Computed values

Within PET-OMat-S (machine-learned potential), ordered Hf0.5Zr0.5O2(0 0 1) (P21/c) (8.1 Å thin film) is found to have a surface energy of 1.36 J/m². Within PBEsol, NaCl-type HfC(0 0 1) (18.6 Å thin film) (remark: doubtful: it includes the strain energy of another functional's geometry) is found to have a surface energy of 1.97 J/m². Measurements on HfC (phase not stated) find a mean surface energy of 1.825 J/m² (1773 K, multiphase equilibrium). ordered Cd0.5Zn0.5Se0.5Te0.5(11-20) (R3m) (4.4 Å thin film) was studied in PBE, where its surface energy equals 0.20 J/m². CoPdSi2(1 0 0) (P21) (4.6 Å thin film) was studied in PBEsol, where its surface energy equals 1.21 J/m². Within PET-MAD-S 1.6+D3(BJ) (machine-learned potential), CuPt-type In0.5Al0.5P(11-20) (8.1 Å thin film) is found to have a surface energy of 0.94 J/m². ordered Hf0.5Ti0.5Ge0.5Si1.5(1 0 0) (C2) (8.6 Å thin film) was studied in SevenNet-l3i5 (machine-learned potential), where its surface energy equals 1.49 J/m². Within PBEsol, WMo2(0 1 0) (Fmmm) (8.9 Å thin film) is found to have a surface energy of 3.26 J/m². Within PBE, anti-rutile Ti2N(0 0 1) (4.5 Å thin film) (remark: doubtful: it includes the strain energy of another functional's geometry) is found to have a surface energy of 2.66 J/m². Within PBE, CoCu(11-20) (P-6m2) (7.4 Å thin film) (remark: doubtful: it includes the strain energy of another functional's geometry) is found to have a surface energy of 2.42 J/m². Within PBEsol+D3, BaNCSCl(0 1 0) (P21/m) (7.0 Å thin film) (remark: doubtful: it includes the strain energy of another functional's geometry) is found to have a surface energy of 0.41 J/m². fcc Rh(1 1 0) (8.0 Å thin film) was studied in PBEsol, where its surface energy equals 2.84 J/m². YTaC2(10-10) (R-3m) (3.8 Å thin film) was studied in LDA, where its surface energy equals 3.17 J/m². Within r2SCAN+SOC, TaMoCN(11-20) (P3m1) (7.3 Å thin film) (remark: doubtful: it includes the strain energy of another functional's geometry) is found to have a surface energy of 2.76 J/m². ordered Mg0.75Zn0.25O(1 0 0) (I4/mmm) (4.3 Å thin film) was studied in PBE, where its surface energy equals 0.81 J/m². Within SevenNet-0 (machine-learned potential), RbAlO2(0 1 0) (Pna21) (4.0 Å thin film) is found to have a surface energy of 1.05 J/m². Within PET-OMat-S (machine-learned potential), FeCu4Al5(1 0 1) (P4/mmm) (5.7 Å thin film) is found to have a surface energy of 1.57 J/m². ordered Sn0.5Ge0.5(10-10) (P63/mmc) (6.7 Å thin film) was studied in PBEsol, where its surface energy equals 0.56 J/m². Sn2GeSeTe2(11-20) (P3m1) (8.7 Å thin film) was studied in PBE, where its surface energy equals 0.19 J/m². The (11-20) surface of CuPt-ordered Ga2AsSb (R3m) (4.2 Å film) was studied in PET-OMAD-S (machine-learned potential), where its surface energy equals 0.47 J/m². rock-salt LaP(0 0 1) (Fm-3m) (9.1 Å thin film) was studied in PET-OMat-S (machine-learned potential), where its surface energy equals 0.60 J/m². Within PBE, TiCuAl4(0 1 0) (Amm2) (5.9 Å thin film) is found to have a surface energy of 1.47 J/m². Within SevenNet-0 (machine-learned potential), Ta2CS(11-20) (R-3m) (4.9 Å thin film) is found to have a surface energy of 1.50 J/m². Within PBE, Ti2N2O(0 1 0) (Cc) (5.2 Å thin film) is found to have a surface energy of 1.19 J/m². Within WC, the (110) surface of TiPdZn2 (P4/mmm) (8.5 Å film) (remark: doubtful: it includes the strain energy of another functional's geometry) is found to have a surface energy of 1.58 J/m². BaCuGaP2(1 0 0) (I-4m2) (5.9 Å thin film) was studied in PET-OMAD-S (machine-learned potential), where its surface energy equals 0.83 J/m². Within PBE, SrCu2Ge2(1 0 0) (I4/mmm) (6.3 Å thin film) (remark: doubtful: it includes the strain energy of another functional's geometry) is found to have a surface energy of 0.96 J/m². PtCu3(1 1 1) (Pm-3m) (6.5 Å thin film) was studied in PET-MAD-S 1.6 (machine-learned potential), where its surface energy equals 1.71 J/m². Within LDA, ScZnInO4(11-20) (R3m) (6.9 Å thin film) (remark: doubtful: it includes the strain energy of another functional's geometry) is found to have a surface energy of 1.25 J/m². LiCaGaAs2(11-20) (P3m1) (6.2 Å thin film) was studied in LDA (remark: doubtful: it includes the strain energy of another functional's geometry), where its surface energy equals 0.83 J/m². Within PBEsol, TiCoBi(1 1 0) (F-43m) (6.3 Å thin film) is found to have a surface energy of 1.67 J/m². Within PBE, LiGaSe2(11-20) (R3m) (8.1 Å thin film) is found to have a surface energy of 0.20 J/m². IrSbS(1 0 0) (Pmn21) (9.6 Å thin film) was studied in revPBE, where its surface energy equals 1.30 J/m².